{"formula": "InGaZnO4 in a low-density amorphous state at 5.53 g/cm³", "case": "O atom (of those within 4 Å) whose 1s level changes most at an O vacancy holding one H (charge -1; with two electrons trapped on metals)", "xc": "LAK ΔSCF on r²SCAN geometries", "remark": "not checked against measurements; a learned potential made the glass; without the cell's charged background, about 0.2 eV higher per unit of positive charge; some sites may ionize in a larger cell; some sites aren't minima in HSE06; some sites include a lasting rearrangement of the glass; most sites are probably less stable than at charge +1", "average O 1s chemical shift from the mean oxygen binding energy in the defect-free film (24 sites) [eV]": -0.27, "E_b(O 1s, lowest of 24 sites) − E_b(O 1s, defect-free film mean) [eV]": -1.28, "ΔBE(O 1s) relative to the O mean in the defect-free film (max of 24 sites) [eV]": 0.92, "chemical shift of the O 1s binding energy with respect to its average in the defect-free film, averaged over the 3 O atoms bound to 2 In and 1 Ga [eV]": -0.35, "average O 1s chemical shift for oxygen bonded to 1 In, 1 Ga and 1 Zn (6 sites, relative to the mean oxygen binding energy in the defect-free film) [eV]": -0.57, "average O 1s chemical shift for oxygen bonded to 1 In, 1 Ga and 2 Zn (3 sites, relative to the mean oxygen binding energy in the defect-free film) [eV]": -0.17}
{"formula": "hydroxylated α-cristobalite SiO2(101) (single silanols, 4.9 OH/nm²)", "case": "O atom (in C2H7O2Si; bonded to H and O; accepting an H bond from O, donating an H bond to O) of the adsorbed product of the step O-SiMe2(NMe2)* + H2O2 → O-SiMe2(OOH)* + HNMe2 (earlier: SiMe2(NMe2)2 binds at O-H and loses NMe2 as HNMe2), surface coverage 0.61 nm⁻²", "xc": "r²SCAN ΔSCF on r²SCAN+rVV10 geometries", "remark": "not checked against measurements; the product may have lower forms; less sure, as electrons probably drifted into a level that the hole pulls down", "O 1s CLS vs. gaseous H2O2 (O site bonded to H and O) [eV]": -1.59, "final-state (screening) part of the O 1s shift (relative to O bonded to H and O in gaseous H2O2) [eV]": -1.90}